Nb2Ta3C5 (C2/m); GGA-PBEsol; heat of formation -0.66 eV per atom
V4SrNa2O12 (P4/nbm); GGA-PBEsol; heat of formation -2.52 eV per atom
Al4PN3, nanosheet; revTPSS (remark: doubtful: it includes the strain energy of another functional's geometry); heat of formation -0.48 eV per atom
α-AgF2 (Pbca); PBE+D3(BJ); heat of formation -1.08 eV per atom; vs expt.: formation enthalpy = -364.9 kJ/mol (298 K)
Al6As5P (P31m); r²SCAN (remark: doubtful: it includes the strain energy of another functional's geometry); heat of formation -0.65 eV per atom
BiSbSe2Te (R3m), nanosheet, 1 layer thick; PET-OMAD-S (machine-learned potential) (remark: doubtful: it includes the strain energy of another functional's geometry); heat of formation -0.22 eV per atom
spinel AlCo2O4; r²SCAN (remark: doubtful: it includes the strain energy of another functional's geometry); heat of formation -1.96 eV per atom
monoclinic InGaO3 (C2/m); GGA-PBEsol; heat of formation -1.82 eV per atom
CuMnAl2 (P4/mmm); PET-OMat-S (machine-learned potential); heat of formation -0.27 eV per atom
GaIn2P2Sb (P3m1); WC (remark: doubtful: it includes the strain energy of another functional's geometry); heat of formation -0.10 eV per atom
MoWSe4 (Pm); PBE+D3(BJ); heat of formation -0.62 eV per atom
Zn4SeS3 (P-43m); GGA-PBEsol; heat of formation -0.77 eV per atom